{"formula": "Ga2NAs", "sg": "R3m", "case": "(11-20) surface, 7.3 Å film", "xc": "DFT-r2SCAN", "electron affinity [eV]": 4.45}
{"formula": "BiTeI", "sg": "P3m1", "case": "ultrathin sheet, 1 layer", "xc": "r2SCAN+D3(BJ)", "remark": "doubtful", "electron affinity [eV]": 3.94}
{"formula": "ordered Cd₀.₅Mg₀.₅S", "sg": "P3m1", "case": "(112̄0) facet, 6.1 Å film", "xc": "DFT-PBEsol", "electron affinity [eV]": 3.64}
{"formula": "PbSnO2", "sg": "P4/nmm", "case": "sheet, 4 layers", "xc": "PBE0@PBE", "electron affinity [eV]": 3.42}
{"formula": "ZnSiN2", "sg": "P3m1", "case": "(11-20) surface, 7.6 Å film", "xc": "DFT (LDA)", "electron affinity [eV]": 4.12}
{"formula": "ordered Sn₀.₅Si₀.₅O₂", "sg": "Cmmm", "case": "(0 1 0) facet, 13.0 Å film", "xc": "PBE+D3(BJ)", "electron affinity [eV]": 5.87}
{"formula": "Pt₂SnSe₆", "sg": "C2/m", "case": "ultrathin sheet, 2 layers", "xc": "r2SCAN+rVV10", "electron affinity [eV]": 4.80}
{"formula": "Hf₃Se₅S", "case": "Te-for-S substitution (TeS) in a sheet, 1 in 4", "xc": "DFT-r2SCAN", "electron affinity [eV]": 4.95}